Calculated properties

| formula | space group | case | lab value | theory | result |
|---|---|---|---|---|---|
| ZnAl2SiP4 | Pc | - | - | r2SCAN+rVV10 | magnetization M 0.00 Bohr magnetons per atom |
| TaNbSn | I4mm, No. 107 | - | - | DFT-r2SCAN | ΔE_f -0.11 eV/atom |
| BaCaTe2S6 | R3 | - | - | r2SCAN+rVV10 | density ρ 3.63 g cm⁻³; energy relative to competing phases 69 meV atom⁻¹; atomization energy per atom 3.76 eV/atom |
| Sr-åkermanite (Sr2MgSi2O7) | P-421m | - | - | DFT-r2SCAN | density ρ 3.68 g cm⁻³; energy relative to competing phases -18 meV atom⁻¹; atomization energy per atom 6.12 eV/atom |
| CsRbBr6 | I422, No. 97 | gap: G0W0 | - | the Bethe-Salpeter equation (on r2SCAN's bands) | BSE binding energy of the lowest singlet exciton 1.555 eV; first bright exciton energy above S_1 829 meV; offset above S_1 of the lowest singlet exciton that is not optically dark 829 meV; first bright exciton's total oscillator strength 10.15 per nm³; f_osc (first bright exciton, optimal polarization) 15.2 per nm³; singlet–triplet energy gap ΔE_ST 563.2 meV |
| double perovskite Sr2CoNbO6 | Fm-3m, No. 225 | - | - | r2SCAN+U | rigidity modulus 117 GPa; modulus of elasticity in tension 290 GPa |
| ThOTe | P4/nmm, No. 129 | - | - | an independent-particle absorption spectrum (r2SCAN, shifted to HSE06's gap) | IPA optical dielectric constant 9.55; long-wavelength birefringence in the independent-particle approximation 0.185; static refractive index in the independent-particle approximation 3.09; computed optical absorption edge minus bandgap 0.68 eV |
| BaSn4Te5 | I4/mmm, No. 139 | - | - | DFT-r2SCAN | average volume per atom 35.1 Å3/atom |
| Sc5Tl3 | P63/mcm, No. 193 | - | - | DFT-r2SCAN | average volume per atom 23.9 Å3/atom |
| NaSbS2 | Cc, No. 9 | - | - | DFT-r2SCAN | minimum directional electron effective mass 0.15 m_e; heaviest principal electron mass 11.65 m_e; electron effective mass for density of states calculations 1.38 m_e; splitting between the lowest and next conduction bands at the conduction band minimum 1.72 eV; smallest splitting between the lowest and next conduction bands near the conduction band minimum 1.52 eV; magnitude of the exchange splitting of the conduction band edge 0.00 eV |
| CaPd3 | Pm-3m | - | - | DFT-PBEsol | ΔE_f -0.48 eV/atom |
| Sc3AlO | Pm-3m, No. 221 | - | - | r2SCAN with the coupling to phonons | electronic specific heat coefficient γ calculated with r2SCAN 10.63 mJ/(mol K²) |
| Na2UO4 | Pbam, No. 55 | - | - | DFT-r2SCAN | magnetization M 0.00 Bohr magnetons per atom |
| Hg2HPO4 | C2, No. 5 | - | Hg2HPO4 (C2/c): density = 7.296 g/cm³ (X-ray density) | vdW-DF3-opt2 | density ρ 6.68 g cm⁻³ |
| Ag5Cu3S4 | R-3m, No. 166 | - | - | DFT-r2SCAN | density ρ 6.26 g cm⁻³; energy relative to competing phases 40 meV atom⁻¹; atomization energy per atom 3.29 eV/atom |
| RbB2F7 | C2, No. 5 | - | - | DFT-HSE06 | computed electronic band gap 10.56 eV |
| TeOF2 | P41, No. 76 | - | - | DFT-r2SCAN | magnetization M 0.00 Bohr magnetons per atom |
| SrSnGeSe3S | Ama2, No. 40 | - | - | G0W0 with spin-orbit coupling | computed electronic band gap 2.26 eV |
| Y2Re2C3 | C2/m | - | - | r2SCAN, from the Fermi surface | average plasma frequency 3.35 eV |
| La2CuSi3 | P-6m2, No. 187 | - | - | isotropic Eliashberg theory in PBEsol | superconducting transition temperature from isotropic Eliashberg theory 1.0 K |
| Cu2CdGeS4 | Pc, No. 7 | - | - | r2SCAN+rVV10 | magnetization M 0.00 Bohr magnetons per atom |
| ThHf3O8 | P-42m, No. 111 | - | - | r2SCAN with independent particles and HSE06's gap, at 589 nm | index of refraction at 589 nm 2.12 |
| RbNbB2O6 | Pmn21 | - | - | DFT-HSE06 | computed electronic band gap 4.83 eV |
| ZrHg3SiTe | P4/nmm | - | - | DFT-r2SCAN | width of the spectral range with hyperbolic behavior 0.25 eV; C* (CIE L*C*h) 5; CIE 1976 lightness (L*) 76; a* value -3; b* value -4; smallest principal plasma frequency ħω_p 1.08 eV |